At the r2SCAN level, PtPdSi2 in P21/m (-1% biaxial strain in the (100) plane) shows a distance from Pd to its farthest first-shell neighbor of 2.898 Å and a lattice strain Δd/d$_{0}$ of the (100) planes of 0.938 %.
At the PBE0@PBE level, alpha-Zn3P2 in P42/nmc (-1.2% uniaxial strain along [001]) shows a calculated min. direct gap of 1.646 eV. Experiment gives unstrained Zn3P2 (P42/nmc) a band gap of 1.5 eV (300 K, direct).
At the r2SCAN level, HfZr$_{3}$Si$_{8}$ in P$\bar{1}$ shows a heat of formation of -0.6 eV per atom.
At the MACE-MPA-0 (machine-learned potential) level, α-niobium(IV) oxide (shear strain of +2.4% between the [001] and [110] directions) shows an E$_{strained}$ − E$_{unstrained}$ of 1.561 meV per atom and a shearing stress of 1.705 GPa.
At the PET-MAD-S 1.6 (machine-learned potential) level, Sc$_{2}$TlInSe$_{4}$ in P2/m (remark: without LO-TO splitting) shows an ω$_{max}$(Γ) of 269 1/cm.
According to HLE17, C$_{2}$H$_{10}$N$_{2}$O$_{5}$ in P2$_{1}$2$_{1}$2 (+0.8% (100) biaxial strain) has a calculated min. direct gap of 4.146 eV.
At the SOGGA level, NbNi$_{2}$ in Immm shows a V/N of 13 Å³ per atom.
At the optB88-vdW level, Cd3SbCl3 in Pm-3m (on the lattice of Cd3SbBr3) shows a density of states N(E) averaged over approximately E$_{F}$ ± 0.2 eV of 0.138 states/eV per atom, a polycrystalline shear modulus in the Voigt-Reuss-Hill approximation of 15.49 GPa, a Young's modulus (Voigt–Reuss–Hill average) of 39.70 GPa, an elastic stiffness coefficient c$_{11}$ of 60.84 GPa, an elastic stiffness coefficient c$_{12}$ of 15.02 GPa and an elastic stiffness coefficient c$_{44}$ of 11.86 GPa.
At the optB88-vdW level, V$_{4}$Se$_{7}$S in P3m1 (in the ferromagnetic phase) (remark: doubtful: it includes the strain energy of another functional's geometry) shows a heat of formation of -0.8 eV per atom.
According to LDA, Mg$_{4}$Zn$_{2}$STe$_{5}$ in P3m1 has a heat of formation of -0.6 eV per atom.
At the SevenNet-0 (machine-learned potential) level, ScCo$_{2}$C in P6$_{2}$22 shows an elastic stiffness coefficient c$_{11}$ of 184.0 GPa, an elastic stiffness coefficient c$_{12}$ of 131.4 GPa, an elastic stiffness coefficient c$_{13}$ of 113.9 GPa, an elastic stiffness coefficient c$_{33}$ of 186.0 GPa and an elastic stiffness coefficient c$_{44}$ of -33.32 GPa.
According to optB88-vdW, Hf$_{4}$AlC$_{2}$Se in P$\bar{6}$m2 has a calculated band gap of 0.0 eV.
According to DSH+SOC, Pb$_{4}$SSe$_{2}$Te in R$\bar{3}$m (R3m site ordering, fraction of unlike pairs = 40%) has a calculated band gap of 0.1 eV.
At the optB88-vdW level, LuBr3 in P63/m shows a calculated min. direct gap of 3.182 eV.
According to LDA, Au$_{2}$GaSe$_{3}$ in Cc has a density of states N(E) averaged over approximately E$_{F}$ ± 0.4 eV of 0.405 states/eV per atom.
According to SevenNet-0 (machine-learned potential), Sn$_{2}$GePb in P$\bar{6}$m2 (+0.8% (10$\bar{1}$0) biaxial strain) has an E$_{strained}$ − E$_{unstrained}$ of 0.409 meV per atom and an average in-plane stress (σ$_{xx}$ + σ$_{yy}$)/2 (tensile > 0) of 0.229 GPa.